Formula  Case  Functional  Remark  Result
an extra Br atom in amorphous Ta36Si14N50  mean over cells, without zero-point energy  r2SCAN  not checked against measurements; one hop may have a higher saddle; an unconverged hop may be higher; leaves out a cell with no converged saddle; for H in metallic glasses such barriers are mostly above the measured ones; a learned potential made the glass  permeation activation energy (per atom, referenced to gas-phase Br2) 4.24 eV
one fluorine atom introduced into the amorphous W4N structure  in one cell, at the highest saddle of the easiest endless path, with nearby atoms W 2.03, W 2.05, W 2.38 Å away, without zero-point energy  r2SCAN  not checked against measurements; for H in metallic glasses such barriers are mostly above the measured ones; a learned potential made the glass  permeation activation energy (per atom, referenced to gas-phase F2) 0.06 eV